{"compound": "LaMg4Cu", "space_group": "P-62m", "method": "r2SCAN", "density [g/cm³]": 3.57, "energy above competing phases [meV/atom]": 11, "cohesive energy [eV/atom]": 2.57, "states at Fermi level [per eV per atom]": 0.64}
{"compound": "CaNbB4", "space_group": "P6/mmm", "system": "C interstitial (C_i)", "method": "r2SCAN", "remark": "with the framework broken", "binding energy of one added C atom [eV]": -3.25}
{"compound": "Sn2Sb2Te5", "space_group": "P-3m1", "method": "the study of doping limits (r²SCAN+rVV10, against HSE06's band edges)", "n-type doping limit below the conduction-band bottom [eV]": 0.50, "p-type doping limit above the valence-band top [eV]": -0.28}
{"compound": "Mg15CrSi8O32", "space_group": "C2/m", "method": "r²SCAN0", "calculated band gap [eV]": 4.45}